Calculated properties

[BEEF-vdW] TiCuSb in I4/mmm: density of states within about 0.4 eV of the Fermi level = 0.667 states/eV per atom
[r2SCAN meta-GGA] Ti4Ag3 in I4/mmm, No. 139: density of states within about 0.4 eV of the Fermi level = 0.603 states/eV per atom
[HISS] HfCo6Ge4Si2 in P312, No. 149, Pb substituting for Ge (site 1 of 3), sublattice concentration 1/12 (remark: doubtful: the cells may differ in a second way, such as a distortion that only some of them made, so their differences needn't come from the stated change): density of states within about 0.4 eV of the Fermi level = 0.281 states/eV per atom
[r2SCAN meta-GGA] Hf4Zr3CN6 in Cm, No. 8, O substituting for N (site 6 of 6), sublattice concentration 1/18: density of states within about 0.4 eV of the Fermi level = 0.297 states/eV per atom
[HSE06 hybrid DFT] Sc2PdGa3 in P6_3/mmc, No. 194, neutral Ga vacancy, 36-atom supercell: density of states within about 0.4 eV of the Fermi level = 0.565 states/eV per atom
[DFT (PBEsol)] Mg2ScTi3S8 in R-3m, No. 166, N substituting for S (next to 1 Mg and 3 Ti), sublattice concentration 1/16 (remark: doubtful: the average over energy may be far from the value at the Fermi level itself, and can even change the other way): density of states within about 0.4 eV of the Fermi level = 0.577 states/eV per atom
[r2SCAN meta-GGA] MoPd2Au2 in P-3m1, neutral O interstitial, 35-atom cell: density of states within about 0.4 eV of the Fermi level = 0.649 states/eV per atom
[r2SCAN meta-GGA] D03 Fe3Ga, Ge substituting for Fe (next to 8 Fe), doped with 8.33% germanium: density of states within about 0.4 eV of the Fermi level = 0.790 states/eV per atom, spin polarisation near the Fermi level = -55.87 %, net spin moment of the cell = 27.17 μB, largest spin moment on one atom = 2.716 μB